DFT results

* AsSe2 in C2/m, at 8 GPa: vdW-DF2 cell volume per atom 22.8 Å³/atom
* SnLu2O in P4/nmm, #129: DFT (r2SCAN) cell volume per atom 20.7 Å³/atom